First-principles data

Calculations on MgZn2Sb2 [P-3m1] with DFT (r2SCAN) yield a reflectivity (450 nm) of 56 %, a reflectivity (550 nm) of 49 %, a reflectivity (633 nm) of 47 % and a reflectivity (650 nm) of 47 %.
Calculations on La2GaTe [P4/mmm] with r²SCAN+rVV10 yield a reflectivity (450 nm) of 29 %, a reflectivity (550 nm) of 42 %, a reflectivity (633 nm) of 40 % and a reflectivity (650 nm) of 41 %.
Calculations on Ca3AgZn8 [R3m] with DFT (r2SCAN) yield a reflectivity (450 nm) of 70 %, a reflectivity (550 nm) of 68 %, a reflectivity (633 nm) of 71 % and a reflectivity (650 nm) of 72 %.
Calculations on Ba2RhAu [P21/m] with DFT (r2SCAN) yield a reflectivity (450 nm) of 51 %, a reflectivity (550 nm) of 50 %, a reflectivity (633 nm) of 49 % and a reflectivity (650 nm) of 49 %.
With DFT (r2SCAN), we obtain for La2Ni3Si2 [P2_1/c] a reflectivity (450 nm) of 48 %, a reflectivity (550 nm) of 52 %, a reflectivity (633 nm) of 53 % and a reflectivity (650 nm) of 53 %.
Calculations on Mg2Pt3Cu2 [Cmmm] with DFT (r2SCAN) yield a reflectivity (450 nm) of 56 %, a reflectivity (550 nm) of 58 %, a reflectivity (633 nm) of 57 % and a reflectivity (650 nm) of 57 %.
Calculations on Ca3PdGa3 [C2/m] with DFT (r2SCAN) yield a reflectivity (450 nm) of 55 %, a reflectivity (550 nm) of 57 %, a reflectivity (633 nm) of 61 % and a reflectivity (650 nm) of 62 %.
With DFT (r2SCAN), we obtain for CaLaNi2P2 [P-3m1] a reflectivity (450 nm) of 30 %, a reflectivity (550 nm) of 49 %, a reflectivity (633 nm) of 44 % and a reflectivity (650 nm) of 42 %.
Calculations on LaYMg6 [P-6m2] with DFT (r2SCAN) yield a reflectivity (450 nm) of 58 %, a reflectivity (550 nm) of 66 %, a reflectivity (633 nm) of 65 % and a reflectivity (650 nm) of 65 %.
Calculations on VFePt6 [P4/mmm] with DFT (r2SCAN) yield a reflectivity (450 nm) of 65 %, a reflectivity (550 nm) of 65 %, a reflectivity (633 nm) of 71 % and a reflectivity (650 nm) of 71 %.
Calculations on Ca3LaTe4 [Cmmm] with r²SCAN+rVV10 yield a reflectivity (450 nm) of 23 %, a reflectivity (550 nm) of 18 %, a reflectivity (633 nm) of 14 % and a reflectivity (650 nm) of 13 %.
With DFT (r2SCAN), we obtain for La2Ni3IrSb4 [P-4m2] a reflectivity (450 nm) of 43 %, a reflectivity (550 nm) of 48 %, a reflectivity (633 nm) of 49 % and a reflectivity (650 nm) of 50 %.